wurtzite BeO [P6_3mc], +3.6% uniaxial strain along [1-100], other dimensions held
functional: SevenNet-0 (machine-learned potential)
strain-induced change in total energy: 10.58 meV per atom
longitudinal stress in uniaxial tension (+) or compression (−): 13.06 GPa